{"formula": "hexagonal dinickel germanide", "sg": "#194", "case": "gallium-on-germanium substitution, 1 out of 12", "xc": "HISS", "density of states within about 0.4 eV of the Fermi level [states/eV per atom]": 0.358}
{"formula": "tetragonal Al1 Co1 Ti2", "sg": "#139", "case": "neutral missing aluminum atom, periodic cell with 32 atoms", "xc": "PBEsol", "density of states within about 0.4 eV of the Fermi level [states/eV per atom]": 1.082, "spin polarisation near the Fermi level [%]": 3.93, "net spin moment of the cell [μB]": 1.58, "largest spin moment on one atom [μB]": 0.412}
{"formula": "tetragonal Hf2 N4 Nb1 Zr1", "sg": "#123", "xc": "optPBE-vdW", "density of states within about 0.4 eV of the Fermi level [states/eV per atom]": 0.395}
{"formula": "In3PSb2", "sg": "P-3m1", "case": "S substituting for P, 1 in 4", "xc": "PBEsol", "density of states within about 0.4 eV of the Fermi level [states/eV per atom]": 0.476}
{"formula": "trigonal Ge2 Pd1 Y3 Zn3", "sg": "#157", "case": "neutral missing yttrium atom, periodic cell with 54 atoms", "xc": "mBEEF", "density of states within about 0.4 eV of the Fermi level [states/eV per atom]": 0.388}
{"formula": "tetragonal As1 Cu1 Ga1 Pd4", "sg": "#123", "case": "neutral palladium on the gallium site, periodic cell with 28 atoms", "xc": "EV93", "density of states within about 0.4 eV of the Fermi level [states/eV per atom]": 0.360}
{"formula": "monoclinic ordered Ba0.25Ca0.75Al2", "sg": "#8", "case": "neutral interstitial calcium, periodic cell with 36 atoms", "xc": "HSE06", "density of states within about 0.4 eV of the Fermi level [states/eV per atom]": 0.412}
{"formula": "orthorhombic Nb2 Ta1", "sg": "#65", "xc": "optB88-vdW", "density of states within about 0.4 eV of the Fermi level [states/eV per atom]": 1.385}
{"formula": "monoclinic Al8 Ca1 Ni4", "sg": "#12", "case": "neutral calcium on the nickel site, periodic cell with 26 atoms", "xc": "HSE06", "density of states within about 0.4 eV of the Fermi level [states/eV per atom]": 0.254}
{"formula": "tetragonal Mg1 Rh2 Si1", "sg": "#123", "xc": "LDA", "density of states within about 0.4 eV of the Fermi level [states/eV per atom]": 0.352}
{"formula": "MgNiSi3", "sg": "C2/m", "case": "Fe substituting for Ni, 1 in 10", "xc": "HSE06", "density of states within about 0.4 eV of the Fermi level [states/eV per atom]": 0.203}
{"formula": "trigonal Al3 Ru6 Ta1 Ti2", "sg": "#164", "case": "neutral missing titanium atom, periodic cell with 36 atoms", "xc": "SCAN+rVV10", "density of states within about 0.4 eV of the Fermi level [states/eV per atom]": 0.636}
{"formula": "cubic Ir1 Sn2", "sg": "#225", "case": "magnesium-on-tin substitution, 1 out of 16", "xc": "r²SCAN", "density of states within about 0.4 eV of the Fermi level [states/eV per atom]": 0.445}
{"formula": "orthorhombic Ca1 Ga3 Ru2", "sg": "#63", "xc": "HSE12s", "density of states within about 0.4 eV of the Fermi level [states/eV per atom]": 0.392}
{"formula": "tetragonal Ge2 Ni2 Pd1 Ti1", "sg": "#99", "case": "gallium-on-germanium substitution (next to 4 Ni, 4 Pd and 1 Ti), 1 out of 8", "xc": "PBEsol", "density of states within about 0.4 eV of the Fermi level [states/eV per atom]": 0.901, "net spin moment of the cell [μB]": 0.000, "largest spin moment on one atom [μB]": 0.000}
{"formula": "Y2FePt3Si4", "sg": "C222", "xc": "optB88-vdW", "density of states within about 0.4 eV of the Fermi level [states/eV per atom]": 0.436}